Within r2SCAN+U, quasi-harmonic to first order, LiNi₂FeO₄ (space group I4/mmm) is found to have a mean linear thermal expansion at 300 K by r2SCAN+U of 11.1 10⁻⁶/K, a mean linear thermal expansion from 300 to 1000 K by r2SCAN+U of 12.9 10⁻⁶/K, a mean Grüneisen parameter at 300 K by r2SCAN+U of 1.62 and a thermal pressure coefficient at 300 K by r2SCAN+U of 5.88 MPa/K.